First-principles data

Calculations on rhombohedral Hf2N5V3 (R-3m, rhombohedral) with MACE-MPA-0 (machine-learned potential) yield an elastic tensor component C44 of 138.3 GPa, a Voigt-Reuss-Hill Poisson ratio ν_VRH of 0.296, a longitudinal wave speed cL in a polycrystal of 6.515 km s⁻¹, a polycrystalline transverse sound velocity of 3.506 km s⁻¹ and a Debye temperature from elastic constants of 542.3 K.
Calculations on ZrPtGe (F-43m) with DFT-PBE yield an elastic tensor component C44 of 76.71 GPa.
With PET-MAD-S 1.6 (machine-learned potential), we obtain for In4AlN5 (R3m) an elastic tensor component C44 of 50.13 GPa.
With DFT-PBE, we obtain for hexagonal GaInS3 (P63/mmc, hexagonal) an elastic tensor component C44 of 34.88 GPa.
With SevenNet-l3i5 (machine-learned potential), we obtain for Nb2PtCu (P4/mmm) an elastic tensor component C44 of 58.67 GPa and a Voigt-Reuss-Hill Poisson ratio ν_VRH of 0.415.
Calculations on tetragonal GeS2Sn (P4/mmm, tetragonal) with PET-OMAD-S (machine-learned potential) yield an elastic tensor component C44 of 14.22 GPa, a Voigt-Reuss-Hill Poisson ratio ν_VRH of 0.319, a longitudinal wave speed cL in a polycrystal of 4.619 km s⁻¹, a polycrystalline transverse sound velocity of 2.382 km s⁻¹ and a Debye temperature from elastic constants of 286.0 K.
Calculations on Ga2AsSb (P3m1) with DFT-PBEsol yield an elastic tensor component C44 of 27.85 GPa, a Voigt-Reuss-Hill Poisson ratio ν_VRH of 0.258, a calculated Vickers hardness (empirical relation) of 5.056 GPa, a longitudinal wave speed cL in a polycrystal of 4.343 km s⁻¹, a polycrystalline transverse sound velocity of 2.479 km s⁻¹ and a Debye temperature from elastic constants of 278.3 K.
With MACE-MPA-0 (machine-learned potential), we obtain for tetragonal Al2O6SrZr (P4/mmm, tetragonal) an elastic tensor component C44 of 134.1 GPa, a Voigt-Reuss-Hill Poisson ratio ν_VRH of 0.222, a longitudinal wave speed cL in a polycrystal of 8.106 km s⁻¹, a polycrystalline transverse sound velocity of 4.848 km s⁻¹ and a Debye temperature from elastic constants of 733.8 K.
Calculations on BiSb3Se6 (R3m) with PET-OMat-S+D3(BJ) (machine-learned potential) yield an elastic tensor component C44 of 22.79 GPa.
Calculations on trigonal CdHgS4Zn2 (P3m1, trigonal) with PET-MAD-S 1.6 (machine-learned potential) yield an elastic tensor component C44 of 17.18 GPa, a Voigt-Reuss-Hill Poisson ratio ν_VRH of 0.354, a longitudinal wave speed cL in a polycrystal of 4.191 km s⁻¹, a polycrystalline transverse sound velocity of 1.992 km s⁻¹ and a Debye temperature from elastic constants of 236.2 K.
Calculations on rhombohedral NiRuSi4 (R-3m, rhombohedral) with MACE-MPA-0 (machine-learned potential) yield an elastic tensor component C44 of 21.37 GPa.
With MACE-MPA-0 (machine-learned potential), we obtain for hexagonal CoRuSn2 (P6/mmm, hexagonal) an elastic tensor component C44 of 58.02 GPa.
With PET-OMAD-S (machine-learned potential), we obtain for tetragonal LiNaSc2Te4 (P4/mmm, tetragonal) an elastic tensor component C44 of 20.66 GPa, a Voigt-Reuss-Hill Poisson ratio ν_VRH of 0.262, a longitudinal wave speed cL in a polycrystal of 4.132 km s⁻¹, a polycrystalline transverse sound velocity of 2.347 km s⁻¹ and a Debye temperature from elastic constants of 263.9 K.
Calculations on Pb2SSe (R-3m) (on the lattice of Sn2SSe) with PET-MAD-S 1.6 (machine-learned potential) yield an elastic tensor component C44 of 53.53 GPa, a Voigt-Reuss-Hill Poisson ratio ν_VRH of 0.323, a longitudinal wave speed cL in a polycrystal of 3.613 km s⁻¹, a polycrystalline transverse sound velocity of 1.846 km s⁻¹ and a Debye temperature from elastic constants of 207.7 K.
With PET-OMAD-S (machine-learned potential), we obtain for Mg2Pd3O8 (P63mc) an elastic tensor component C44 of 42.64 GPa, a Voigt-Reuss-Hill Poisson ratio ν_VRH of 0.323, a longitudinal wave speed cL in a polycrystal of 5.931 km s⁻¹, a polycrystalline transverse sound velocity of 3.034 km s⁻¹ and a Debye temperature from elastic constants of 453.9 K.
With SevenNet-l3i5 (machine-learned potential), we obtain for tetragonal titanium hydride an elastic tensor component C44 of 44.86 GPa, a Voigt-Reuss-Hill Poisson ratio ν_VRH of 0.416, a longitudinal wave speed cL in a polycrystal of 7.165 km s⁻¹, a polycrystalline transverse sound velocity of 2.716 km s⁻¹ and a Debye temperature from elastic constants of 475.6 K.